Computed values

compound; space group; system; theory; ionization potential [eV]
monoclinic calcium fluorotitanate; C2/m, #12; (100) surface, film thickness 12.3 Å; LAK; 9.7